{"compound": "SrAl2Ge2", "space_group": "P-3m1, trigonal", "system": "Al 2p3/2 core level", "method": "hybrid DFT (HSE06)", "remark": "The crystal has few states at the Fermi level, so the lifted electron may raise that level in the supercell, and the energy with it. In r2SCAN such crystals' lines lay up to 0.8 eV above those with the electron taken out", "BE relative to E_F [eV]": 73.46}
{"compound": "Bi2SbTe3", "space_group": "P-3m1, trigonal", "system": "Bi 4f core level, reference: bismuth, in space group 166", "method": "DFT (r2SCAN)", "BE relative to E_F [eV]": 158.10, "ΔBE [eV]": 1.10, "ΔBE (initial-state contribution) [eV]": 1.08, "relaxation contribution to the binding energy shift [eV]": 0.02}
{"compound": "Ir3Si4", "space_group": "Pnma, orthorhombic", "system": "Ir 4f core level, reference: iridium, in space group 225", "method": "DFT (r2SCAN)", "BE relative to E_F [eV]": 60.91, "ΔBE [eV]": 0.11, "ΔBE (initial-state contribution) [eV]": -0.40, "relaxation contribution to the binding energy shift [eV]": 0.51}
{"compound": "Mo3Se4", "space_group": "R-3, rhombohedral", "system": "Mo 3d core level, reference: molybdenum, in space group 229", "method": "DFT (r2SCAN)", "BE relative to E_F [eV]": 227.30, "ΔBE [eV]": -0.60, "ΔBE (initial-state contribution) [eV]": -0.44, "relaxation contribution to the binding energy shift [eV]": -0.16}
{"compound": "AlB2-type ZrB2", "system": "Zr 3d core level, reference: zirconium, in space group 194", "method": "DFT (r2SCAN)", "BE relative to E_F [eV]": 179.09, "ΔBE [eV]": 0.29, "ΔBE (initial-state contribution) [eV]": -0.22, "relaxation contribution to the binding energy shift [eV]": 0.52}
{"compound": "Mg2Pd", "space_group": "Fd-3m", "system": "Mg 2p core level, reference: magnesium, in space group 194", "method": "DFT (r2SCAN)", "BE relative to E_F [eV]": 49.12, "ΔBE [eV]": -0.38, "ΔBE (initial-state contribution) [eV]": -0.68, "relaxation contribution to the binding energy shift [eV]": 0.29}
{"compound": "MnFe2PtN", "space_group": "P4/mmm", "system": "Fe 2p core level, reference: LaFePO, in space group 129", "method": "DFT (r2SCAN)", "BE relative to E_F [eV]": 707.24, "ΔBE [eV]": 0.44, "ΔBE (initial-state contribution) [eV]": 0.96, "relaxation contribution to the binding energy shift [eV]": -0.52}
{"compound": "L12 ScAl3", "space_group": "Pm-3m, cubic", "system": "Sc 2p3/2 core level", "method": "hybrid DFT (HSE06)", "BE relative to E_F [eV]": 397.82}